{"formula": "Cd3Zn2Se2Te3", "sg": "Imm2", "xc": "Stillinger-Weber (force field)", "lowest Γ-point phonon frequency excluding acoustic modes (imaginary reported as negative) [1/cm]": 42.40}
{"formula": "Rh2Ga2Ge", "sg": "P-3m1", "xc": "r2SCAN", "lowest Γ-point phonon frequency excluding acoustic modes (imaginary reported as negative) [1/cm]": 121.3}